Simulation summary

We ran r2SCAN+rVV10 on BaMg5Sb4 (P-3m1) and found that its calculated E_g^dir is 1.57 eV and its calculated band gap with SOC is 0.57 eV.

When Li3PS4 (I-42m) is calculated with the study of doping limits (r2SCAN, against HSE06's band edges), the n-type dopability limit below the conduction-band minimum (CBM) is 1.59 eV, the VBM-referenced Fermi energy at the hole-doping limit is 0.82 eV and the max(n-type doping limit below CBM, p-type doping limit above VBM) is 1.59 eV.

When the (111) facet of O5Sc2Sr2 (C2/m) is calculated with r²SCAN (remark: perhaps lowered by a distortion), the surface formation energy is 0.89 J/m².

We ran HSE on Bi3SbTe6 (P2_1/m) and found that its calculated energy gap is 0.94 eV.

When YHf4N6 (Cmcm) is calculated with r²SCAN, the mass density is 10.79 g/cm3, the decomposition energy ΔE_d (compound minus competing phases) is -57 meV per atom, the cohesive energy (E_coh) is 7.27 eV/atom and the DOS at E_F is 0.10 per eV per atom.

We ran the study of a defect (r2SCAN, against HSE06's band edges) on Cu in an interstitial position (Cu_i) in N3Sc2Y (P-3m1) and found that its defect formation energy E_f (E_F at midgap, most favorable chemical potentials) is 3.82 eV and its ΔE_f of the interstitial (E_F at mid-gap, μ of the pure element) is 3.82 eV.

We ran r²SCAN on the dilute limit of Sn doping in B2 FeTi and found that its enthalpy of solution of Sn substituting for Ti is 0.57 eV, its solution energy of Sn on the Ti site at saturation is 1.19 eV, its volume change per Sn atom substituting for Ti is 3.9 Å3 and its Sn–vacancy binding energy for Sn on the Ti site is 0.31 eV.

When Ag16Hg7TiSn8Se8S24 (Cm) is calculated with r2SCAN+rVV10, the mass density is 5.75 g/cm3, the decomposition energy ΔE_d (compound minus competing phases) is 59 meV per atom, the cohesive energy (E_coh) is 3.19 eV/atom and the DOS at E_F is 0.08 per eV per atom.

When Rh48VW23 (Pm) is calculated with r²SCAN, the bulk modulus B_0 is 309 GPa.

We ran r²SCAN on SrHf(AsO4)2 (C2/m) and found that its volume per atom is 14.8 A^3/atom.

When AuLaO3 (Pbcm) is calculated with r²SCAN, the mass density is 8.43 g/cm3, the decomposition energy ΔE_d (compound minus competing phases) is -58 meV per atom and the cohesive energy (E_coh) is 5.27 eV/atom.

When the (100) surface of antiperovskite Sc3InN (Pm-3m) is calculated with r²SCAN, the surface formation energy is 1.46 J/m².

We ran r²SCAN on the (001) facet of PRu2 (Pnma) and found that its surface formation energy is 1.90 J/m².

We ran r²SCAN on Pm6CuS5 (C2/m) (remark: 4f moments left out) and found that its magnetic moment is 0.00 Bohr magnetons per atom.

We ran r²SCAN on the (11-3) facet of Ag2In3Sr (C2/m) and found that its r²SCAN adsorption energy of OH is -0.87 eV, its r²SCAN adsorption energy of OOH is 2.47 eV and its r²SCAN relative adsorption energy ΔΔE_ads(OH − OOH) is -3.337 eV.

We ran r2SCAN+rVV10 on CdF4Na2 (Pbam) and found that its mass density is 4.23 g/cm3, its decomposition energy ΔE_d (compound minus competing phases) is 23 meV per atom and its cohesive energy (E_coh) is 3.78 eV/atom.

When InBF4 (Pnma) is calculated with G0W0 with spin-orbit coupling, the calculated energy gap is 7.59 eV.

We ran r²SCAN on PrCoSb2 (P4/nmm) (remark: 4f moments left out) and found that its maximum on-site magnetic moment is 1.41 Bohr magnetons, its magnetization is 0.00 T, its abs((N_↑ − N_↓)/(N_↑ + N_↓)) at E_F is 0.00 % and its ferromagnetic stabilization energy relative to the lowest competing magnetic order is -16 meV per magnetic atom.

We ran r²SCAN on Au6Ca2Ge3 (P-62m) and found that its heat of formation is -0.45 eV/atom.

We ran r²SCAN on O3RhSm (Pnma) (remark: 4f moments left out) and found that its magnetic moment is 0.00 Bohr magnetons per atom.

We ran r²SCAN on the (101) facet of Hf3Si4Zr2 (P4_12_12) and found that its surface formation energy is 2.01 J/m².

When the (010) facet of AsFeS (P2_1/c) (no spin) is calculated with r2SCAN+rVV10, the surface formation energy is 1.57 J/m².

We ran r²SCAN on LuPt2Si (Pnma) and found that its bulk modulus B_0 is 170 GPa.

When Na2Zn2C12O12·2H2O (P21/c) is calculated with r²SCAN, the volume per atom is 10.6 A^3/atom.